Computed values

- Ni2P (Fm-3m): DFT (r2SCAN) density of states within about 0.2 eV of the Fermi level 0.780 states/eV per atom, mean Fermi velocity 4.713 10⁵ m/s, shear modulus (Hill average) 64.83 GPa, Young's modulus (Hill average) 175.4 GPa, elastic constant C11 253.3 GPa, elastic constant C12 170.9 GPa
- rhombohedral LaNiAl4Ge2 (#166): WC density of states within about 0.2 eV of the Fermi level 0.236 states/eV per atom
- monoclinic IrCu2 (#12): DFT (r2SCAN) density of states within about 0.2 eV of the Fermi level 1.129 states/eV per atom
- hexagonal ScTi5 (#189): DFT (PBEsol) density of states within about 0.2 eV of the Fermi level 1.001 states/eV per atom, shear modulus (Hill average) 48.81 GPa, Young's modulus (Hill average) 126.6 GPa, elastic constant C11 169.3 GPa, elastic constant C12 70.31 GPa, elastic constant C13 69.04 GPa